First-principles data

Task: estimate the PBEsol result for Ga2NSb in Pmc21 (at 6 GPa).
Answer: calculated band gap 0.00 eV

Q: What does PBEsol give for ZrHf3CN3 in I4mm (on the lattice of Hf3TiCN3)?
A: The DOS near EF (about ±0.2 eV) is 0.257 states/eV per atom.

Q: What does HISS give for ZnGa2Se4 in P-42m?
A: The atomic volume is 23.8 Å³ per atom.

Q: What does r²SCAN give for RhPt2Sn in P4/mmm (+2.4% uniaxial strain along [110]) (remark: without LO-TO splitting)?
A: The highest Γ-point phonon frequency is 198 cm⁻¹.

Q: What does PBEsol give for AlAuSe2 in C2/c?
A: The calculated band gap is 0.67 eV.

Q: What does r²SCAN give for ZrRuCoAl in F-43m?
A: The atomic volume is 14.5 Å³ per atom.

Task: estimate the PET-MAD-S 1.6 (machine-learned potential) result for In6PSb5 in C222.
Answer: bulk elastic modulus 46 GPa

Q: What does GFN1-xTB (tight binding) give for Al2InAs3 in Imm2 (at 4 GPa)?
A: The atomic volume is 21.4 Å³ per atom.